Computed values

Compound, Symmetry, System, Theory, Result
Zr2NiGeSi, C2/m, "biaxial ε∥ = -2.4%, (001) plane", r²SCAN, longest Ni bond length in the first coordination shell 2.439 Å; lattice strain perpendicular to the (001) planes 1.925 %
NbNi2Al8, Immm, "biaxial ε∥ = +4.5%, (100) plane", r²SCAN, longest Ni bond length in the first coordination shell 2.830 Å; lattice strain perpendicular to the (100) planes -3.628 %
Ti4CoNiAl5, Pm, "biaxial ε∥ = -2%, (010) plane", r²SCAN, longest Ni bond length in the first coordination shell 2.551 Å; lattice strain perpendicular to the (010) planes 1.681 %
NiVO4, Imma, +2.4% biaxial strain in the (001) plane, r²SCAN, longest Ni bond length in the first coordination shell 2.064 Å; lattice strain perpendicular to the (001) planes -1.181 %
nickel digermanide, C2/m, under uniaxial strain of -1.5% in the [100] direction, r²SCAN, longest Ni bond length in the first coordination shell 2.628 Å; ⟨ε⊥⟩ 0.534 %
CoNi5, C2/m, "biaxial ε∥ = -2%, (001) plane", GGA-PBEsol, longest Ni bond length in the first coordination shell 2.455 Å; lattice strain perpendicular to the (001) planes 1.174 %
Co2PtNi, Pmma, at 4 gigapascals, GGA-PBEsol, longest Ni bond length in the first coordination shell 2.672 Å; volume strain εV -1.569 %
CoNi2, C2/m, under uniaxial strain of -2% in the [010] direction, GGA-PBEsol, longest Ni bond length in the first coordination shell 2.495 Å; ⟨ε⊥⟩ 0.758 %
FeCoNi6, Cmcm, "biaxial ε∥ = +0.5%, (010) plane", GGA-PBEsol, longest Ni bond length in the first coordination shell 2.500 Å; lattice strain perpendicular to the (010) planes -0.586 %
PdCo2Pt5Ni2, P2/m, under uniaxial strain of +1% in the [100] direction, r²SCAN, longest Ni bond length in the first coordination shell 2.769 Å; ⟨ε⊥⟩ -0.269 %
Sc2Ni2Zn, Immm, at 4 gigapascals, r²SCAN, longest Ni bond length in the first coordination shell 2.775 Å; volume strain εV -3.230 %
Co21NiPt2, Immm, at 1.5 gigapascals, GGA-PBEsol, longest Ni bond length in the first coordination shell 2.485 Å; volume strain εV -0.590 %
orthorhombic Ni4B3, -, at 9 gigapascals, r²SCAN, longest Ni bond length in the first coordination shell 2.582 Å; volume strain εV -3.010 %
Sc2MnNi3, Cmmm, under uniaxial strain of -0.8% in the [001] direction, GGA-PBEsol, longest Ni bond length in the first coordination shell 3.220 Å; ⟨ε⊥⟩ 0.343 %
Ni8Zn5HgGe2, Cmmm, "biaxial ε∥ = +0.8%, (001) plane", r²SCAN, longest Ni bond length in the first coordination shell 3.029 Å; lattice strain perpendicular to the (001) planes -1.423 %
NiAu2, C2/m, at 16 GPa, GGA-PBEsol, longest Ni bond length in the first coordination shell 2.771 Å; volume strain εV -6.882 %
Fe3Co2Pt6Ni, Amm2, at 4.5 GPa, GGA-PBEsol, longest Ni bond length in the first coordination shell 2.669 Å; volume strain εV -1.747 %
Mn3Ni5, Cmmm, under uniaxial strain of -2% in the [010] direction, GGA-PBEsol, longest Ni bond length in the first coordination shell 2.577 Å; ⟨ε⊥⟩ 0.760 %
NbWRuNi5, Pmm2, "biaxial ε∥ = -2%, (001) plane", r²SCAN, longest Ni bond length in the first coordination shell 2.663 Å; lattice strain perpendicular to the (001) planes 2.446 %
IrNi3Ge2Si2, Pm, under uniaxial strain of -2.4% in the [001] direction, r²SCAN, longest Ni bond length in the first coordination shell 2.807 Å; ⟨ε⊥⟩ 0.770 %
IrCo3Ni, Imm2, "biaxial ε∥ = -1%, (010) plane", GGA-PBEsol, longest Ni bond length in the first coordination shell 2.528 Å; lattice strain perpendicular to the (010) planes 1.067 %
Mn3Fe3PdNi, Cmcm, at 1.5 gigapascals, GGA-PBEsol, longest Ni bond length in the first coordination shell 2.432 Å; volume strain εV -0.781 %
Co7Ni5, Pmm2, +2% uniaxial strain along [001], GGA-PBEsol, longest Ni bond length in the first coordination shell 2.488 Å; ⟨ε⊥⟩ -0.728 %
NiTa2Se6, C2/m, at 1 GPa, r2SCAN+rVV10, longest Ni bond length in the first coordination shell 2.324 Å; volume strain εV -2.687 %
Zr2CoNi3Ge3, Amm2, "biaxial ε∥ = +2%, (001) plane", r²SCAN, longest Ni bond length in the first coordination shell 2.930 Å; lattice strain perpendicular to the (001) planes -1.432 %
Fe4Co2PtNi3, Amm2, at 9 gigapascals, r²SCAN, longest Ni bond length in the first coordination shell 2.579 Å; volume strain εV -4.319 %
Zn2Ni12CuAg, Cmmm, -, GGA-PBEsol, longest Ni bond length in the first coordination shell 2.648 Å
Pd3CoPtNi5, Pm, "biaxial ε∥ = +1.5%, (001) plane", GGA-PBEsol, longest Ni bond length in the first coordination shell 2.815 Å; lattice strain perpendicular to the (001) planes -1.403 %
Co2Pt2Ni, Imm2, "biaxial ε∥ = -1.5%, (001) plane", GGA-PBEsol, longest Ni bond length in the first coordination shell 3.025 Å; lattice strain perpendicular to the (001) planes 1.723 %
HfNiSi3, P2/m, "biaxial ε∥ = -0.8%, (100) plane", r²SCAN, longest Ni bond length in the first coordination shell 2.242 Å; lattice strain perpendicular to the (100) planes 0.555 %
wolframite-type nickel molybdate, P2/c, under uniaxial strain of +0.8% in the [010] direction, HSE06, longest Ni bond length in the first coordination shell 2.120 Å; ⟨ε⊥⟩ -0.239 %
orthorhombic nickel germanide, -, "biaxial ε∥ = -1%, (001) plane", r²SCAN, longest Ni bond length in the first coordination shell 2.832 Å; lattice strain perpendicular to the (001) planes 1.032 %